At the PBEsol level, NaLiPdF<sub>6</sub> (P312) shows a calculated direct band gap of 2.223 eV.
At the PBEsol level, CsCl-type cobalt monosilicide shows a density of states within about 0.2 eV of the Fermi energy of 0.903 states/eV per atom, a mean Fermi speed of 2.575 10⁵ m/s, a spin polarization around the Fermi energy of -53.08 %, a largest on-site spin moment of 0.476 μB and a relative energy E<sub>rel</sub> (reference: P213 structure) of 204.5 meV/atom.
According to r²SCAN, Cs3TaS4 (I-43m) has a lowest zone-center optical phonon frequency (negative if imaginary) of 27.06 1/cm, a mean clamped-ion dielectric constant of 3.309, a direction-averaged n(0) of 1.819 and a birefringence n<sub>∥</sub> − n<sub>⊥</sub> relative to the optic axis of 0.000.
According to PET-MAD-S 1.6 (machine-learned potential), Rb<sub>2</sub>Mg<sub>3</sub>GeP<sub>4</sub> (C222) has a bulk modulus B<sub>0</sub> of 29 GPa.
According to PBEsol, In<sub>2</sub>GaAl<sub>2</sub>Sb<sub>5</sub> (I-4m2) has a modulus of rigidity (Hill average) of 25.57 GPa, a Young's modulus E in the Hill approximation of 65.26 GPa, an elastic constant C<sub>11</sub> of 87.68 GPa, an elastic constant C<sub>12</sub> of 21.35 GPa and an elastic constant C<sub>13</sub> of 36.96 GPa.
According to HSE06+D3, Zr3S2Se4 (R3) (at 1.5 GPa) has a calculated energy band gap of 1.04 eV.
At the r2SCAN+D3(BJ) level, Pt3TeS2Se3 (P3m1) shows a formation energy per atom of -0.43 eV atom⁻¹.
According to r²SCAN, AgCuAl2S4 (I-4) has a cell volume per atom of 19.7 A^3/atom.
According to HSE06, CdZnSi2As4 (I-4) has a calculated direct band gap of 1.661 eV.
According to r²SCAN, Ra<sub>2</sub>SeF<sub>2</sub> (I4/mmm) has a static dielectric constant κ of 12.4.
According to HSE06, CsRb<sub>2</sub>Ir<sub>3</sub>S<sub>6</sub> (Cm) (+2% biaxial strain parallel to (001)) has a calculated energy band gap of 2.30 eV.
At the PBEsol level, Mn2AlGe (I4mm) shows a Θ<sub>D</sub> (elastic) of 538.3 K.